{"formula": "(001) monoclinic As4Te4 surface", "sg": "P21/c", "xc": "r²SCAN+rVV10", "γ_surf [J m-2]": 0.22}
{"formula": "NdFeO3", "sg": "Pnma", "xc": "r²SCAN", "remark": "4f moments left out", "magnetic moment per atom [μB per atom]": 0.00}
{"formula": "ScMnAl2Si2", "sg": "P63/mmc", "case": "double counting: fixed, bands: r2scan, kelvin: 600", "xc": "r²SCAN+DMFT at 600 K with a fixed double counting, paramagnetic", "PM-state E_gap (DMFT) [eV]": 0.0, "ratio of the DMFT effective mass to the band mass": 1.16, "Sommerfeld constant per formula unit calculated within DMFT [mJ/(mol K²)]": 3.4, "largest dynamically screened local magnetic moment along a single axis in the paramagnetic phase (DMFT) [Bohr magnetons]": 0.17, "maximum DMFT instantaneous local moment √⟨m_z²⟩ [Bohr magnetons]": 1.81}
{"formula": "monoclinic Cr2Si5O12", "sg": "C2/m", "xc": "r²SCAN+U", "calculated E_gap [eV]": 2.75}
{"formula": "CuAl2-type FeSn2", "case": "double counting: fixed, bands: pbesol, kelvin: 600", "xc": "PBEsol+DMFT at 600 K with a fixed double counting", "spectral weight on magnetic ions normalised to the total at the poorer edge of the DMFT energy gap, assigned 0 if there is no gap or a broad band sets it [%]": 0.00, "average long-lived magnetic moment of the Fe atoms from DMFT [Bohr magnetons]": 1.44}
{"formula": "monoclinic Sr2MgGeP3", "sg": "P21/c", "case": "treated as non-magnetic", "xc": "r²SCAN", "formation enthalpy [eV per atom]": -1.01}
{"formula": "trigonal Ni2SnO5", "sg": "P-3m1", "xc": "r²SCAN+U+rVV10", "formation enthalpy [eV per atom]": -1.04}
{"formula": "monoclinic V2NiCu", "sg": "P21/m", "xc": "r²SCAN", "volume per atom [Å^3/atom]": 12.1}